According to RPBE//rev-vdW-DF2, Cp adsorbed on Al-terminated Al3Ta(110) (remark: the same calculation in rev-vdW-DF2 missed its lab check) has a reaction energy of formation from gaseous CH<sub>4</sub> and gaseous H<sub>2</sub> of 6.17 eV.